Simulation summary

Crystal; Symmetry; System; Functional; Elastic Debye temperature [K]
Mo5 Nb1; No. 12; -; PET-OMat-S (machine-learned potential); 419.4
FeCo2Ir2ZnGa2; P4mm; 1 + 1 superlattice; DFT (LDA); 408.8
Si2 Ta1 Ti1; No. 26; superlattice with 2/2 periodicity; MACE-MPA-0 (machine-learned potential); 464.4
Mg3ZnSeSTe2; Pmm2; 1 + 1 superlattice; PET-MAD-S 1.6 (machine-learned potential); 244.2
Au1 Ca1 Zn1; No. 62; -; SevenNet-l3i5 (machine-learned potential); 158.3
Ag4 Pd1; No. 71; -; EAM (force field); 234.5
ordered Cs0.5Rb0.5CdSb; No. 99; -; DFT-PBEsol; 139.7
ordered RuPSe0.5S0.5; No. 7; superlattice with 2/2 periodicity; SevenNet-l3i5 (machine-learned potential); 411.7